We ran PBE+D3(BJ) on a nanosheet of FeCoO4 (P2/m) (1 layer) and found that its work function is 7.47 eV. When Zr3Ta2C5 (C2/m) is calculated with PBE, the density of states within about 0.4 eV of the Fermi level is 0.276 states/eV per atom. When HfNbCN (11-20) (R3m) (4.7 Å film) is calculated with r2SCAN+rVV10, the work function is 3.70 eV. When a neutral H interstitial defect (H_i) in benitoite-type BaTiSi3O9 (28-atom cell, from the pure elements) is calculated with LDA (remark: doubtful: it includes the strain energy of another functional's geometry), the defect formation energy is 1.24 eV. When a substitutional Cl impurity at the Te site (Cl_Te) in cinnabar HgTe (under +2.25% of biaxial strain in the (0001) plane, 1 in 12) is calculated with PBEsol (remark: doubtful), the substitution energy is -0.31 eV. When a substitutional Cu impurity at the Co site (Cu_Co) in CoF2 (P42/mnm) (under -1.6% of biaxial strain in the (001) plane, 1 in 8) is calculated with PBEsol, the substitution energy is 0.23 eV. We ran PBE on FeCoMn2 (F-43m) and found that its energy of formation is 0.07 eV per atom. We ran PBE+D3(BJ) on a nanosheet of AuCuO4F2 (C2) (2 layers) and found that its computed smallest direct gap is 1.016 eV. We ran PBEsol on a neutral As vacancy (V_As) in ordered InP0.5As0.5 (P-4m2) (32-atom cell) and found that its mean outward shift of the defect site's first shell of neighbours is -0.347 Å and its largest shift of a host atom is 0.469 Å. We ran PBEsol on the (11-20) surface of BaSi2 (P6/mmm) (4.1 Å film) and found that its density of states within about 0.2 eV of the Fermi level is 0.474 states/eV per atom. We ran PBE on NbW (010) (Cmmm) (6.7 Å film) and found that its work function is 4.68 eV. We ran PW91 on β-LiAsSe2 (010) (10.8 Å film) and found that its ionization potential is 5.14 eV. When ZrCuSiAs (100) (P4/nmm) (5.5 Å film) is calculated with PBEsol, the work function is 4.64 eV. We ran HSE06@PBE on ilmenite-type LiNbO3 (10-11) (8.7 Å film) and found that its computed smallest direct gap is 5.602 eV. In experiments on bulk LiNbO3 (R3c), the smallest direct gap is 4.3 eV (single crystal, 298 K, direct transition). When RuNiSi2 (110) (P4/mmm) (8.2 Å film) is calculated with PBE (remark: doubtful: it includes the strain energy of another functional's geometry), the surface energy is 0.95 J/m². When TiVGeSi3 (C222) is calculated with PBE, the density of states within about 0.4 eV of the Fermi level is 0.370 states/eV per atom.